DFT results

According to PBEsol, a CuMgP(10-10) slab (P63mc, hexagonal) (10.2 Å thick) has a work function of 4.33 eV.

At the r2SCAN level, iridium-site ruthenium (RuIr) in BaH6IrNa (F-43m, cubic) (1 out of 4) shows a unit cell dimension a of 7.795 Å, a mean dopant-site bond length (CN = 6) of 1.712 Å and a relative change in volume per atom of 0.399 %.